Calculated properties

compound & system & theory & remark & E$_{B}$(W 4f7/2) (E$_{F}$ = 0, calibrated to one experimental line) [eV] & W 4f7/2 binding energy shift relative to the substrate peak [eV] & initial-state contribution to the W 4f7/2 core-level shift relative to the substrate peak [eV] & screening component of the substrate-referenced tungsten 4f7/2 binding-energy shift [eV] \\
\hline
bare W(110) & surface W atom (bonded to H and 10 W, and to Si of the adsorbate; 0.1 Å above the adsorbate-free surface's top heavy atom; one of 3 alike) beside reacted SiH4 (split into SiH3 (on W) and H (on W)), coverage 0.88 per nm² & r2SCAN ΔSCF on r2SCAN+rVV10 geometries & its lab check passed, but had no case like this; other products may be lower & 31.11 & -0.28 & -0.22 & -0.06 \\